NiZnGeO4 in Cmcm, F substituting for O (2-fold site), 1 in 16 / r2SCAN (remark: not the ground state; doubtful: the moment doesn't fit the electron count, so bands are partly filled on this k-mesh) / M_tot per cell: 7.468 μ_B / largest atomic spin magnetic moment: 1.673 μ_B
HfZrO4 (HZO) in P-4m2, Ta(Hf) center, doped with 12.5% tantalum and biaxially strained by +1.2% in the (001) plane / LDA / M_tot per cell: 0.922 μ_B / largest atomic spin magnetic moment: 0.493 μ_B